First-principles data

Within r²SCAN molecular dynamics, one impact of a neutral 25 eV Xe atom on Si(100)-(2×1), with one Br on each dimer atom (incident along the normal, aimed at a point 0.1 Å from the highest Si atom, on a line that passes 0.77 Å from Br 2.1 Å above the top and 0.10 Å from Si at the top, slab at 0 K, at the moment of the greatest force on the projectile) (remark: one trajectory, not a mean) is found to have a force acting on the projectile of 25.0 eV/Å, a projectile–Br nearest-neighbor distance of 2.03 Å, a depth of the impinging particle referenced to the topmost atom of the host (positive downwards) of -3.60 Å and a kinetic energy (KE) of the impinging particle of 9.59 eV.